When cubic Ba2YHfO6 (space group Fm-3m, cubic) is calculated with DFT (r2SCAN), the barium 5p occupation number per atom is 5.9, the centre of gravity of the occupied Ba 5p states with respect to the Fermi energy is -10.84 eV, the yttrium 4d occupation number per atom is 1.3, the centre of gravity of the occupied Y 4d states with respect to the Fermi energy is -2.09 eV, the hafnium 5d occupation number per atom is 1.8 and the centre of gravity of the occupied Hf 5d states with respect to the Fermi energy is -2.46 eV. We ran DFT (r2SCAN) on cubic Sc12Cu6Sn (space group Im-3, cubic) and found that its scandium 3d occupation number per atom is 1.9, its centre of gravity of the occupied Sc 3d states with respect to the Fermi energy is -1.54 eV, its copper 3d occupation number per atom is 9.6, its centre of gravity of the occupied Cu 3d states with respect to the Fermi energy is -3.82 eV, its tin 5s occupation number per atom is 1.4 and its centre of gravity of the occupied Sn 5s states with respect to the Fermi energy is -8.19 eV. When Ti12GaSn3 (space group Pmmm) is calculated with DFT (r2SCAN), the tin 5s occupation number per atom is 1.3, the centre of gravity of the occupied Sn 5s states with respect to the Fermi energy is -8.36 eV, the tin 5p occupation number per atom is 3.3 and the centre of gravity of the occupied Sn 5p states with respect to the Fermi energy is -3.12 eV. When hexagonal UAu2 (space group P6/mmm, hexagonal) is calculated with DFT (r2SCAN), the uranium 6d occupation number per atom is 2.9, the centre of gravity of the occupied U 6d states with respect to the Fermi energy is -2.90 eV, the uranium 5f occupation number per atom is 2.9, the centre of gravity of the occupied U 5f states with respect to the Fermi energy is -0.84 eV, the gold 5d occupation number per atom is 9.5 and the centre of gravity of the occupied Au 5d states with respect to the Fermi energy is -4.85 eV. We ran r2SCAN+rVV10 on monoclinic Ta2PdSe4S2 (space group C2/m, monoclinic) and found that its palladium 4d occupation number per atom is 8.9, its centre of gravity of the occupied Pd 4d states with respect to the Fermi energy is -3.47 eV, its tantalum 5d occupation number per atom is 3.7, its selenium 4p occupation number per atom is 4.3, its centre of gravity of the occupied Se 4p states with respect to the Fermi energy is -3.33 eV and its sulfur 3p occupation number per atom is 4.4. When monoclinic BaLaInO4 (space group P2_1/c, monoclinic) is calculated with DFT (r2SCAN), the indium 5s occupation number per atom is 0.5, the normalized first moment of the occupied In 5s projected density of states about the VBM is -4.76 eV, the indium 5p occupation number per atom is 0.7, the normalized first moment of the occupied In 5p projected density of states about the VBM is -2.70 eV, the oxygen 2p occupation number per atom is 5.0 and the normalized first moment of the occupied O 2p projected density of states about the VBM is -1.42 eV. When monoclinic LaAg3Sn2 (space group C2/m, monoclinic) is calculated with DFT (r2SCAN), the tin 5s occupation number per atom is 1.5, the centre of gravity of the occupied Sn 5s states with respect to the Fermi energy is -7.53 eV, the tin 5p occupation number per atom is 3.1 and the centre of gravity of the occupied Sn 5p states with respect to the Fermi energy is -2.55 eV. We ran r2SCAN+U on CuMnTe4O10 (space group P42/nbc) and found that its copper 3d occupation number per atom is 9.2, its normalized first moment of the occupied Cu 3d projected density of states about the VBM is -1.94 eV, its manganese 3d occupation number per atom is 5.2, its normalized first moment of the occupied Mn 3d projected density of states about the VBM is -1.84 eV, its tellurium 5s occupation number per atom is 1.4 and its normalized first moment of the occupied Te 5s projected density of states about the VBM is -8.80 eV.